First-principles data

When Mn<sub>2</sub>GaAlSn<sub>2</sub> (space group P4mm) (spins alternating (001) planes) is calculated with LAK (remark: doubtful: it includes the strain energy of another functional's geometry), the energy difference ΔE with respect to the ferromagnetically initialised state is -48.19 meV per Mn atom. We ran r²SCAN on Mn4InAlB4 (space group Cmmm) (no spin) (remark: doubtful: it includes the strain energy of another functional's geometry) and found that its energy difference ΔE with respect to the ferromagnetically initialised state is 22.19 meV per Mn atom.